| Formula | Space group | Theory | In2Al5AsSb6–In2Al5AsP6 mixing energy (P1 endmembers as reference) [meV per atom] |
|---|---|---|---|
| monoclinic In2Al5AsSb3P3 | Cm | r2SCAN | 37.41 |